At the DFT-HSE06 level, a neutral Al<sub>i</sub> center in Al1 In2 Sr2 [No. 12] (30-atom supercell, elemental reference states) (remark: doubtful: it includes the strain energy of another functional's geometry) shows an energy of formation of 1.0 eV.
At the r2SCAN+SOC level, a neutral V<sub>Zr</sub> center (15-fold site) in Ir1 N1 Zr3 [No. 63] (30-atom supercell, elemental reference states) (remark: doubtful: it includes the strain energy of another functional's geometry) shows an energy of formation of 4.0 eV.
At the DFT-r2SCAN level, a neutral Al vacancy (site 7 of 8) in Ti3CuAl8 [Imm2] (24-atom cell, from the pure elements) shows an energy of formation of 2.1 eV.
According to PET-OMat-S (machine-learned potential), a neutral H<sub>i</sub> center in C1 Ga2 Ti6 [No. 189] (27-atom supercell, elemental reference states) has an energy of formation of -0.6 eV.
According to DFT-r2SCAN, a neutral Pt<sub>i</sub> center in P1 Pt3 Sr1 [No. 12] (30-atom supercell, elemental reference states) has an energy of formation of 1.1 eV.
According to DFT-PBEsol, a neutral O<sub>i</sub> center in Ge1 O2 [No. 33] (24-atom host supercell, O-rich regime) has an energy of formation of 1.7 eV.
At the r2SCAN+SOC level, a neutral Au<sub>La</sub> center in Au4 Ba3 La1 [No. 123] (32-atom supercell, elemental reference states) (remark: doubtful) shows an energy of formation of 1.8 eV.
According to optB88-vdW, a neutral V<sub>Ga</sub> center (site 1 of 3) in Ga3 In3 N8 Sc2 [No. 8] (32-atom supercell, elemental reference states) (remark: doubtful: it includes the strain energy of another functional's geometry) has an energy of formation of 6.7 eV.
At the DFT-r2SCAN level, a neutral In<sub>Co</sub> center in Co2 In1 Ni2 Sb1 [No. 187] (36-atom supercell, elemental reference states) (remark: not the ground state; doubtful) shows an energy of formation of 0.5 eV.
According to r2SCAN+D3(BJ), a neutral Al-on-Sb antisite (site 7 of 7) in Ga7AlAsSb7 [R3m] (48-atom cell, from the pure elements) (remark: doubtful: it includes the strain energy of another functional's geometry) has an energy of formation of 1.8 eV.
According to DFT (LDA), a neutral V<sub>N</sub> center in C2 N2 Pb1 S2 [No. 15] (28-atom supercell, elemental reference states) (remark: doubtful: it includes the strain energy of another functional's geometry) has an energy of formation of 3.2 eV.
At the DFT (LDA) level, a neutral Ge vacancy (next to 2 Ge, 2 Si, 7 Ti and 1 W) in WTi7Si5Ge3 [Pm] (32-atom cell, from the pure elements) (remark: doubtful: it includes the strain energy of another functional's geometry) shows an energy of formation of 2.2 eV.
At the SG4 level, a neutral Mg-on-Y antisite in Mg3Y3AgCuZn [P-6] (27-atom cell, from the pure elements) (remark: doubtful: it includes the strain energy of another functional's geometry) shows an energy of formation of 0.7 eV.
At the PET-OMat-S (machine-learned potential) level, a neutral Bi<sub>i</sub> center in Bi1 Co1 Cu1 Sn1 [No. 156] (36-atom supercell, elemental reference states) (remark: doubtful: the cell, or its vacuum, may be too small for this result) shows an energy of formation of 2.0 eV.
At the DFT-r2SCAN level, a neutral V<sub>Ti</sub> center in Ta1 Ti2 Zn6 [No. 191] (27-atom supercell, elemental reference states) shows an energy of formation of 2.2 eV.
At the DFT (LDA) level, a neutral C<sub>Ni</sub> center in Ag1 C1 Ca2 Ni1 [No. 123] (30-atom supercell, elemental reference states) (remark: doubtful: it includes the strain energy of another functional's geometry) shows an energy of formation of 1.0 eV.
According to HSE06+D3(BJ), a neutral V<sub>Se</sub> center (site 4 of 8) in Hf1 Se8 Ta1 Ti2 [No. 8] (36-atom supercell, elemental reference states) (remark: doubtful: it includes the strain energy of another functional's geometry) has an energy of formation of 2.8 eV.
According to r2SCAN+rVV10, a neutral V<sub>Ge</sub> center (site 3 of 4) in Ge7 Sn1 [No. 115] (32-atom host supercell, Ge-rich regime) (remark: doubtful: it includes the strain energy of another functional's geometry) has an energy of formation of 2.7 eV.
According to DFT-r2SCAN, a neutral Gd interstitial in CsGdS2 [R-3m] (28-atom cell, from the pure elements) has an energy of formation of 3.1 eV.
According to mBEEF, a neutral N<sub>i</sub> center in N2 Sc1 Y1 [No. 160] (48-atom supercell, elemental reference states) (remark: doubtful: it includes the strain energy of another functional's geometry) has an energy of formation of 3.0 eV.
At the r2SCAN+rVV10 level, a neutral Cu<sub>Ni</sub> center in Al1 Cu2 Ni1 [No. 8] (36-atom supercell, elemental reference states) shows an energy of formation of 0.2 eV.
According to DFT-HSE06, a neutral N vacancy (next to 2 Al, 1 Ga and 1 In) in In2Ga3Al2N7 [Cm] (42-atom cell, from the pure elements) (remark: doubtful: it includes the strain energy of another functional's geometry) has an energy of formation of 4.3 eV.
According to DFT-PBEsol, a neutral V<sub>Zn</sub> center in Ca1 Sn1 Zn1 [No. 216] (24-atom supercell, elemental reference states) has an energy of formation of 0.5 eV.
At the r2SCAN+SOC level, a neutral Al vacancy in RuPtZnAl [F-43m] (32-atom cell, from the pure elements) (remark: doubtful) shows an energy of formation of 4.2 eV.
According to r2SCAN+rVV10, a neutral V<sub>In</sub> center in Au2 In1 Mg3 [No. 26] (24-atom supercell, elemental reference states) has an energy of formation of 0.8 eV.
According to MS0, a neutral C<sub>i</sub> center in Mo1 Nb2 Si2 [No. 127] (30-atom supercell, elemental reference states) (remark: doubtful: it includes the strain energy of another functional's geometry) has an energy of formation of 1.0 eV.
At the DFT-HSE06 level, a neutral Cu<sub>Au</sub> center (site 1 of 2) in Au3 Cu5 Sn8 [No. 164] (48-atom supercell, elemental reference states) (remark: doubtful: it includes the strain energy of another functional's geometry) shows an energy of formation of 0.4 eV.
At the BEEF-vdW level, a neutral Nb-on-Mo antisite (site 2 of 2) in a sheet of NbMo2Se6 (27-atom cell, from the pure elements) (remark: doubtful: it includes the strain energy of another functional's geometry) shows an energy of formation of -0.5 eV.
According to PET-OMat-S (machine-learned potential), a neutral V<sub>S</sub> center (site 1 of 2) in S3 Te1 Zn4 [No. 38] (32-atom supercell, elemental reference states) has an energy of formation of 2.9 eV.
At the SevenNet-l3i5 (machine-learned potential) level, a neutral Fe vacancy (site 4 of 4) in NbFe8Al3 [P3m1] (36-atom cell, from the pure elements) shows an energy of formation of 1.1 eV.
At the DFT-r2SCAN level, a neutral Cu-on-Al antisite (5-fold site) in La2CuZn4Al3 [P-4m2] (30-atom cell, from the pure elements) shows an energy of formation of 0.7 eV.
According to MACE-MPA-0 (machine-learned potential), a neutral P interstitial in GaAl6PAs6 [R3m] (42-atom cell, from the pure elements) has an energy of formation of 2.3 eV.